Computed values

Ni2Zn3Si in #227, at 3 GPa by DFT-PBE (remark: doubtful) -> mean density of states in a window of roughly ±0.4 eV centred on E_F 0.309 states/eV per atom
MnFe2Pd9 in P4/mmm, on the lattice of MnFe2Ni9 by AM05 -> mean density of states in a window of roughly ±0.4 eV centred on E_F 0.913 states/eV per atom, DOS spin polarization near E_F -17.78 %, maximum spin magnetic moment on a single atom 3.340 Bohr magnetons
ordered ZrS1.5Te0.5 in #31 by rev-vdW-DF2 -> mean density of states in a window of roughly ±0.4 eV centred on E_F 0.372 states/eV per atom
ordered Hf0.5Zr0.5VS4 in #10, no spin by PBE+D3(BJ) (remark: doubtful) -> mean density of states in a window of roughly ±0.4 eV centred on E_F 0.576 states/eV per atom
HfSi5Ge6 in #115 by DFT-PBE -> mean density of states in a window of roughly ±0.4 eV centred on E_F 0.202 states/eV per atom
W2TaReS8 in #187, -1% uniaxial strain along [11-20] by PBE+D3(BJ) -> mean density of states in a window of roughly ±0.4 eV centred on E_F 0.367 states/eV per atom, DOS spin polarization near E_F 13.28 %, maximum spin magnetic moment on a single atom 0.389 Bohr magnetons, strain-induced change in total energy 1.005 meV/atom, longitudinal stress in uniaxial tension (+) or compression (−) -1.752 GPa
Ti8Al4CN3 in #10, +1% biaxial strain in the (001) plane by DFT-PBE (remark: doubtful: the average over energy may be far from the value at the Fermi level itself, and can even change the other way) -> mean density of states in a window of roughly ±0.4 eV centred on E_F 0.451 states/eV per atom
ordered Ta0.5Nb0.5N in #150 by DFT-PBEsol -> mean density of states in a window of roughly ±0.4 eV centred on E_F 0.121 states/eV per atom
AgInCr4Se8 in F-43m, -2.25% biaxial strain in the (111) plane by DFT-r2SCAN -> mean density of states in a window of roughly ±0.4 eV centred on E_F 0.032 states/eV per atom, DOS spin polarization near E_F 32.95 %, maximum spin magnetic moment on a single atom 2.885 Bohr magnetons
VMo3S8 in #187 by DFT (LDA) (remark: doubtful) -> mean density of states in a window of roughly ±0.4 eV centred on E_F 0.211 states/eV per atom
TaNb4VN6 in #123, at 2.5 GPa by DFT-PBEsol -> mean density of states in a window of roughly ±0.4 eV centred on E_F 0.514 states/eV per atom, DOS spin polarization near E_F 5.48 %, maximum spin magnetic moment on a single atom 0.715 Bohr magnetons
Ca2Cu in #62, +2.4% uniaxial strain along [100] by PBE+D3(BJ) -> mean density of states in a window of roughly ±0.4 eV centred on E_F 0.785 states/eV per atom, strain-induced change in total energy 1.773 meV/atom, longitudinal stress in uniaxial tension (+) or compression (−) 0.623 GPa